{"compound": "Na₃In₂CoO₆", "space_group": "C2/m", "system": "(010) face, 9.4 Å thin film", "method": "MACE-MPA-0 (machine-learned potential)", "surface energy σ [J/m2]": 1.23}
{"compound": "In2Ga2SSe3", "space_group": "Cm", "method": "PET-OMAD-S+D3(BJ) (machine-learned potential)", "VRH shear modulus G [GPa]": 20.26, "Young's modulus E in the Hill approximation [GPa]": 51.33}
{"compound": "ordered Hf₀.₅Ti₀.₅N", "space_group": "P4/mmm", "system": "neutral Hf antisite on the Ti site, 32-atom simulation cell, +2% equibiaxial strain parallel to (001)", "method": "PBEsol", "average outward relaxation of the first-neighbor shell around the defect [Å]": 0.016, "largest host-atom relaxation distance [Å]": 0.067}
{"compound": "TaZrS₄", "space_group": "P2/m", "system": "two-dimensional crystal, 2L", "method": "PBE+D3(BJ)", "density of states within about 0.2 eV of the Fermi energy [states/eV per atom]": 0.368}
{"compound": "Ca₂PtZn", "space_group": "Amm2", "system": "(010) face, 4.2 Å thin film", "method": "BLYP", "WF [eV]": 1.54}
{"compound": "Ni2SbTe2", "space_group": "P63/mmc", "system": "neutral Te vacancy, 30-atom cell, from the pure elements", "method": "SevenNet-0 (machine-learned potential)", "remark": "doubtful: it includes the strain energy of another functional's geometry", "formation enthalpy [eV]": 1.14}
{"compound": "NaFeAs", "space_group": "P4/nmm", "system": "(100) face, 5.8 Å thin film", "method": "LDA", "remark": "doubtful", "surface energy σ [J/m2]": 1.27}
{"compound": "SiO₂", "system": "slab model of the (100) surface, film thickness ~8 Å", "method": "PBE", "a-axis length [Å]": 2.693, "lattice constant b [Å]": 4.234, "average nearest-neighbor distance [Å]": 1.744, "separation of the outermost nuclei along the surface normal [Å]": 8.153}